MACE-MPA-0 (machine-learned potential) predicts that NiGe3S2Te2 [R-3m] has a mean atomic volume of 21.5 A^3/atom.